Formula & Symmetry & Case & Functional & Remark & Result \\
\hline
Ag2BrCl & Cmmm & constrained to the Na2BrCl lattice & DFT-PBEsol & - & mean NN distance 2.727 Å; ⟨d⟩ from the Ag site to its 4 NNs 2.753 Å \\
NiCuIn4 & P4/mmm & on the lattice of NiAgIn4 & DFT (r2SCAN) & - & mean NN distance 2.738 Å; ⟨d⟩ from the Cu site to its 8 NNs 2.797 Å \\
Au & Fm-3m & +3% equibiaxial strain in (111), other strain components zero & DFT (r2SCAN) & - & mean NN distance 2.945 Å; shortest center-to-vertex distance in the Au coordination polyhedron 2.945 Å; largest Au–ligand distance in the first coordination shell 3.003 Å \\
BeCd4Se5 & I-4 & constrained to the BeHg4Se5 lattice & DFT (r2SCAN) & - & mean NN distance 2.465 Å; ⟨d⟩ from the Cd site to its 4 NNs 2.667 Å \\
MnCo2Zn4 & R-3m & - & DFT (r2SCAN) & doubtful: the cells may differ in a second way, such as a distortion that only some of them made, so their differences needn't come from the stated change & mean NN distance 2.490 Å; a 4.141 Å; lattice parameter c 18.20 Å; Zn-site bond distance averaged over the first neighbor shell 2.640 Å \\
BaSrAuGe & R3m & constrained to the BaSrCuGe lattice & DFT (r2SCAN) & - & mean NN distance 2.920 Å; ⟨d⟩ from the Au site to its 3 NNs 2.538 Å \\
Sc3ZnAl2 & P4/mmm & +3% equibiaxial strain in (110), other strain components zero & DFT (r2SCAN) & - & mean NN distance 2.928 Å; shortest center-to-vertex distance in the Zn coordination polyhedron 2.890 Å; largest Zn–ligand distance in the first coordination shell 2.947 Å \\
Ga2AlSb3 & I-4m2 & +3.6% strain along the [100] axis, no transverse cell relaxation & DFT (r2SCAN) & - & mean NN distance 2.680 Å; shortest center-to-vertex distance in the Sb coordination polyhedron 2.674 Å; largest Sb–ligand distance in the first coordination shell 2.717 Å \\
AgLiCdO2 & C2/m & constrained to the NaLiCdO2 lattice & DFT (r2SCAN) & - & mean NN distance 2.005 Å; ⟨d⟩ from the Ag site to its 8 NNs 2.646 Å \\
Sc3GeSe2 & Immm & +3% strain along the [100] axis, no transverse cell relaxation & DFT (r2SCAN) & - & mean NN distance 2.720 Å; shortest center-to-vertex distance in the Se coordination polyhedron 2.737 Å; largest Se–ligand distance in the first coordination shell 2.861 Å \\
rock salt ScS & - & +3.6% strain along the [110] axis, no transverse cell relaxation & DFT (r2SCAN) & - & mean NN distance 2.604 Å; shortest center-to-vertex distance in the S coordination polyhedron 2.604 Å; largest S–ligand distance in the first coordination shell 2.652 Å \\
BaCuInSn & R3m & constrained to the BaPdInSn lattice & DFT (r2SCAN) & - & mean NN distance 2.915 Å; ⟨d⟩ from the Cu site to its 6 NNs 2.796 Å \\